Computed values

crystal; symmetry; functional; result
Co5Cr2Ge5TiW2; Imm2, no. 44; r²SCAN; "density 9.08 g/cm³; ΔE vs. competing phases 81 meV per atom; cohesion energy 4.85 eV/atom; N(EF) 0.12 per eV per atom"
Ba3Sr2V3O13; P-3; r²SCAN; "density 4.55 g/cm³; cohesion energy 5.95 eV/atom"
Ni3Mo4O15; P-1; r2SCAN+U+rVV10; "density 5.18 g/cm³; ΔE vs. competing phases 37 meV per atom"
ScPd2Sb; Fm-3m; r²SCAN; "density 8.90 g/cm³; ΔE vs. competing phases 105 meV per atom; cohesion energy 4.54 eV/atom; N(EF) 0.32 per eV per atom"
Al18GeMgMo9Zn7; P1, no. 1; r²SCAN; "density 5.95 g/cm³; cohesion energy 3.92 eV/atom; N(EF) 0.154 per eV per atom"
Ca4CdLi10S20Si5; I222, no. 23; r2SCAN+rVV10; "density 2.46 g/cm³; cohesion energy 4.23 eV/atom"
MgCoN; P42/mmc; r²SCAN; "density 4.43 g/cm³; ΔE vs. competing phases 188 meV per atom; cohesion energy 4.07 eV/atom; N(EF) 0.23 per eV per atom"
ZrNb3N5; Cm; r²SCAN; "density 6.93 g/cm³; ΔE vs. competing phases 48 meV per atom; cohesion energy 6.80 eV/atom; N(EF) 0.16 per eV per atom"
HfPt2Zn; Fm-3m; r²SCAN; "density 16.15 g/cm³; ΔE vs. competing phases 67 meV per atom; cohesion energy 5.72 eV/atom; N(EF) 0.43 per eV per atom"
LiPtTe; P-3m1, no. 164; r2SCAN+D4; "density 8.85 g/cm³; N(EF) 0.546 per eV per atom"
N8O24Sr16Ta6TcU; P1, no. 1; r²SCAN; "density 6.62 g/cm³; ΔE vs. competing phases 75 meV per atom; cohesion energy 6.15 eV/atom"
Ge4O32RhSbSn10; F222, no. 22; HSE; density 6.83 g/cm³
Co2Pt3; I4/mmm, no. 139; r²SCAN; "density 16.98 g/cm³; cohesion energy 5.44 eV/atom; N(EF) 0.684 per eV per atom"
AgCu2TaTe4; P-42m; r²SCAN; "density 6.73 g/cm³; ΔE vs. competing phases -5 meV per atom; cohesion energy 3.78 eV/atom"
S3TlYZn; Cmcm, no. 63; r2SCAN+rVV10; "density 5.23 g/cm³; cohesion energy 4.37 eV/atom"
Co5Ni3Pt7; Cmmm, no. 65; r²SCAN; "density 15.52 g/cm³; ΔE vs. competing phases 22 meV per atom; cohesion energy 5.27 eV/atom; N(EF) 0.87 per eV per atom"